Formula; Symmetry; Case; Method; Remark; ⁵¹V quadrupolar coupling constant [MHz]
4H-SiC; -; P incorporated on the C sublattice next to vanadium incorporated on the Si sublattice, 4H polytype, charge +1, spin 1/2, on the quasi-cubic site of C and the quasi-cubic site of Si, about Cs symmetry, nucleus: V with 4 C at 1.89 to 2.40 Å, 1 P at 2.31 Å and 1 Si at 2.63 Å, part of the defect and with the most spin; r2SCAN on HSE06 geometries; not checked against measurements; 4.98
zinc-blende GaAs; F-43m; vanadium (V, which isn't a vacancy) on Ga's site, charge 0, spin 1, about Td symmetry, nucleus: V with 4 As at 2.47 Å, part of the defect and with the most spin; DD-PBE0 on HSE06 geometries; not checked against measurements; 0.00